Simulation summary

We ran PBEsol on a neutral Cu vacancy (5-fold site) in La2PdCu3Ge4 [P-4m2] (30-atom cell, from the pure elements) and found that its E_f is 0.99 eV.
We ran PET-OMat-S (machine-learned potential) on neutral Al on the Ag site (site 1 of 3) in LaAg6Al6 [C2/m] (vs. pure elements, 26 atoms/cell) and found that its E_f is 0.06 eV.
When neutral interstitial O in TiSi2NbC4 [P3m1] (vs. pure elements, 32 atoms/cell) is calculated with HSE06 (remark: doubtful: it includes the strain energy of another functional's geometry), the E_f is -1.54 eV.
When neutral interstitial C in V3C [Pmmn] (32-site supercell, μ_C at the C-rich limit) is calculated with HSE06 (remark: doubtful: it includes the strain energy of another functional's geometry), the E_f is -0.61 eV.
When neutral Cu on the Ta site (next to 8 Al and 4 Cu) in Ta2CuAl5 [P4/mmm] (vs. pure elements, 32 atoms/cell) is calculated with r2SCAN+SOC (remark: doubtful: it includes the strain energy of another functional's geometry), the E_f is 0.46 eV.
When neutral Ir on the Al site in V6IrAl [Pm-3] (vs. pure elements, 32 atoms/cell) is calculated with r2SCAN, the E_f is -1.13 eV.
We ran SOGGA on neutral Ge on the Te site (next to 2 Ag, 1 Ge and 3 Sn) in Ag2Sn3GeTe6 [P-1] (vs. pure elements, 36 atoms/cell) (remark: doubtful: it includes the strain energy of another functional's geometry) and found that its E_f is 1.44 eV.
When neutral interstitial B in Ti6Ga2N [P4/mmm] (vs. pure elements, 36 atoms/cell) is calculated with PET-MAD-S 1.6 (machine-learned potential) (remark: doubtful: the cell's symmetry or starting geometry may have kept it from a lower structure), the E_f is 0.67 eV.
We ran mBEEF on a neutral Na-site vacancy in NaLiBe2P2 [P-3m1] (vs. pure elements, 54 atoms/cell) (remark: doubtful: it includes the strain energy of another functional's geometry) and found that its E_f is 2.34 eV.
When neutral In on the Y site (next to 2 In and 4 Se) in Y5InSe4 [I4/m] (vs. pure elements, 30 atoms/cell) is calculated with r2SCAN+SOC (remark: doubtful: it includes the strain energy of another functional's geometry), the E_f is 2.50 eV.
We ran LDA on a neutral P-site vacancy (next to 1 Al, 2 Ga and 1 In) in In2GaAlP4 [Pc] (vs. pure elements, 32 atoms/cell) (remark: doubtful: it includes the strain energy of another functional's geometry) and found that its E_f is 3.31 eV.
When neutral interstitial F in Na3GaF6 [R-3] (vs. pure elements, 30 atoms/cell) is calculated with r2SCAN, the E_f is 0.70 eV.